Computed values

- palladium(III) chloride (PdCl3) [R-3c, no. 167]: r²SCAN+rVV10 ρ_calc 4.23 g cm⁻³, ΔE vs. competing phases 57 meV per atom, cohesive energy Ec 2.68 eV per atom
- CuAlCr2Se4 [I-4]: r²SCAN+rVV10 ρ_calc 4.68 g cm⁻³, ΔE vs. competing phases 197 meV per atom, cohesive energy Ec 3.85 eV per atom, total DOS at the Fermi energy 0.38 per eV per atom
- CsF2LuO [P4/mmm, no. 123]: DFT (PBE) ρ_calc 6.70 g cm⁻³, ΔE vs. competing phases 164 meV per atom, cohesive energy Ec 5.25 eV per atom
- BaPt5Si3 [Cmcm], no spin: DFT (r2SCAN) ρ_calc 12.39 g cm⁻³, cohesive energy Ec 5.82 eV per atom, total DOS at the Fermi energy 0.35 per eV per atom
- AgAuCs2 [R-3m, no. 166]: DFT (PBE) ρ_calc 4.36 g cm⁻³, ΔE vs. competing phases 49 meV per atom, cohesive energy Ec 1.86 eV per atom
- Na2TeO4 [P2/c]: DFT (PBE) ρ_calc 3.53 g cm⁻³, ΔE vs. competing phases 60 meV per atom, cohesive energy Ec 3.78 eV per atom [experiment: Na2TeO4 (orthorhombic, Pbcn): density = 4.28 g/cm³ (measured density)]
- CdO3V [R-3c, no. 167]: DFT (r2SCAN) ρ_calc 6.62 g cm⁻³, ΔE vs. competing phases 57 meV per atom, cohesive energy Ec 4.92 eV per atom, total DOS at the Fermi energy 0.39 per eV per atom
- double perovskite Ba2LuO6Ru: hybrid DFT (HSE06) ρ_calc 7.61 g cm⁻³
- ClO2U [C2/m, no. 12]: r²SCAN+rVV10 ρ_calc 6.64 g cm⁻³, ΔE vs. competing phases -28 meV per atom, cohesive energy Ec 6.35 eV per atom
- tetragonal LiO2Y: DFT (r2SCAN) ρ_calc 4.16 g cm⁻³ [experiment: LiO2Y (phase not stated): density = 4.12 g/cm³]
- CeGeHTi [P4/nmm, no. 129]: DFT (PBE) ρ_calc 6.43 g cm⁻³, ΔE vs. competing phases -24 meV per atom, cohesive energy Ec 4.57 eV per atom, total DOS at the Fermi energy 1.71 per eV per atom
- B2Co3Sc [P6/mmm, no. 191]: DFT (r2SCAN) ρ_calc 6.69 g cm⁻³, ΔE vs. competing phases 9 meV per atom, cohesive energy Ec 5.56 eV per atom
- CdCr4MnS8 [F-43m, no. 216]: DFT (r2SCAN) ρ_calc 3.97 g cm⁻³, ΔE vs. competing phases 1 meV per atom, cohesive energy Ec 4.05 eV per atom
- CaC2O5 [Fdd2]: DFT (r2SCAN) ρ_calc 2.66 g cm⁻³, ΔE vs. competing phases 83 meV per atom, cohesive energy Ec 5.89 eV per atom
- IrTeY [F-43m, no. 216]: DFT (r2SCAN) ρ_calc 9.75 g cm⁻³, ΔE vs. competing phases 225 meV per atom, cohesive energy Ec 5.51 eV per atom, total DOS at the Fermi energy 0.01 per eV per atom
- Cl6FeK2Ni [P21/c, no. 14]: r²SCAN+U+rVV10 ρ_calc 2.98 g cm⁻³, ΔE vs. competing phases 27 meV per atom